Simulation summary

HSE06 hybrid DFT run on InPt2Cd (Pmm2) finished: incompressibility = 153 GPa
DFT (PBEsol) run on NbW3CN3 (Pmm2) finished: incompressibility = 391 GPa
MACE-MPA-0 (machine-learned potential) run on Al8CuRuW2 (P312) finished: incompressibility = 141 GPa
rVV10 run on GaAl3Se2S2 (Pm) finished: incompressibility = 33 GPa
DFT-LDA run on Na2RbH3 (Immm) finished: incompressibility = 21 GPa
PET-OMAD-S (machine-learned potential) run on CuAg2SbS4 (I-42m) finished: incompressibility = 64 GPa
DFT (PBEsol) run on Pd7Ga (Fm-3m) finished: incompressibility = 198 GPa
DFT (PBEsol) run on Al4Cu (R-3m) finished: incompressibility = 95 GPa
vdW-DF2 run on TiCoCuSn (F-43m) finished: incompressibility = 119 GPa
DFT (PBEsol) run on ZnAg3Sc2Mg2 (P-4m2) finished: incompressibility = 81 GPa
DFT (PBEsol) run on GaRuSc (P-62m) finished: incompressibility = 151 GPa
SevenNet-l3i5 (machine-learned potential) run on TiScBa2O6 (Fm-3m) finished: incompressibility = 142 GPa
DFT (PBEsol) run on NiIr4 (R-3m) finished: incompressibility = 353 GPa
HISS+SOC run on LiSrAs (P4/nmm) finished: incompressibility = 44 GPa
PET-MAD-S 1.6 (machine-learned potential) run on RuPd5Ta2Si4 (I4/mmm) finished: incompressibility = 194 GPa
PET-OMat-S (machine-learned potential) run on Zn3MgS2Te2 (R3m) finished: incompressibility = 47 GPa
HSE06 hybrid DFT run on AlCuPtRu (Pmmm) finished: incompressibility = 218 GPa
DFT (PBEsol) run on Ag3SO4F (P-43m) finished: incompressibility = 74 GPa
PET-MAD-S 1.6 (machine-learned potential) run on SnZn2AgSr (Imm2) finished: incompressibility = 52 GPa
PET-OMAD-S (machine-learned potential) run on LiCsS (R-3m) finished: incompressibility = 16 GPa
PET-OMat-S (machine-learned potential) run on Zn4S2SeTe (C2/m) finished: incompressibility = 58 GPa
MACE-MPA-0 (machine-learned potential) run on ordered Mg0.5Zn0.5Y (P4/mmm) finished: incompressibility = 46 GPa
SevenNet-l3i5 (machine-learned potential) run on Al2MgCa (Fm-3m) finished: incompressibility = 45 GPa
GFN1-xTB (tight binding) run on Cu2HgBrCl2I (P1) finished: incompressibility = 18 GPa
PET-OMAD-S (machine-learned potential) run on RhMo2Ta3 (P4/mmm) finished: incompressibility = 225 GPa
HSE06 hybrid DFT run on Sn2Co2Sr (I4/mmm) finished: incompressibility = 77 GPa
PET-MAD-S 1.6 (machine-learned potential) run on TlLaS2 (R-3m) finished: incompressibility = 41 GPa
r2SCAN+D3(BJ) run on diphosphorus trisulfide (P2S3) (P-1) finished: incompressibility = 19 GPa
r2SCAN meta-GGA run on ZnAuZr (I4mm) finished: incompressibility = 128 GPa
r2SCAN meta-GGA run on GdSbO4 (P2/c) finished: incompressibility = 132 GPa
PET-OMat-S (machine-learned potential) run on BiNbHf2 (P4/mmm) finished: incompressibility = 113 GPa
HSE06 hybrid DFT run on AlHfSe (P4/nmm) finished: incompressibility = 113 GPa